Calculated properties

With PET-OMat-S (machine-learned potential), we obtain for orthorhombic Ni1 Ta1 V4 (Cmmm) (remark: doubtful: the cell and its end members may not have kept one structure) an energy relative to the composition-weighted average of V$_{5}$Ni and Ta$_{5}$Ni in their Cmmm forms of 12.28 meV per atom.
With HISS, we obtain for a monoclinic Al1 Ga4 N3 P2(100) slab (C2) (7.7 Å thick) (remark: doubtful: it includes the strain energy of another functional's geometry) an E$_{surf}$ of 1.95 J/m2.
With PBEsol, we obtain for W7Ag (Cmmm) a formation enthalpy of 0.15 eV/atom.
With optB88-vdW, we obtain for a neutral selenium-site vacancy ($\mathrm{V_{Se}}$) (site 1 of 4) in rhombohedral Ge1 Sc2 Se4 (R3m) (28-atom supercell, referenced to the pure elements) (remark: doubtful: it includes the strain energy of another functional's geometry) a ΔE$_{f}$ of 2.26 eV.